First-principles data

[RPBE] palladium diffusion along the CSL heterointerface of Ru(0001) and Ti-terminated TiN(111), lattices matched 16:13 by surface cells, in-plane rotation 13.9°, TiN lattice strained to fit by 0.3% and 0.3% (remark: the same calculation in r2SCAN missed its lab check; an idealized interface): Em of the Pd–vacancy complex on Ru sites, ∥ [21̄1̄0] = 2.23 eV, Em of the Pd–vacancy complex on Ru sites, ∥ [011̄0] = 2.23 eV
[PBEsol] Pd diffusion in bulk hcp Ru (remark: the same calculation in r2SCAN missed its lab check): Pd–V pair migration energy (Ru sites) = 2.46 eV